Simulation summary

low-density a-InGaZnO4 (ρ = 5.24 g/cm³), O atom (bonded to 2 In and 2 Zn; 3.19 Å from the defect) at an O vacancy (charge 0; the missing O was bonded to 2 In and 2 Zn; nearest metals In at 1.5 Å, Zn at 2.3 Å, In at 2.3 Å, Zn at 3.3 Å and Ga at 3.4 Å) by r2SCAN (remark: not checked against measurements; a learned potential made the glass; with the core hole its sign may differ) -> initial-state contribution to the O 1s binding energy shift from the average over O atoms in the defect-free film 0.31 eV, initial-state O 1s core-level shift (CLS) from the same atom's binding energy in the pristine structure -0.02 eV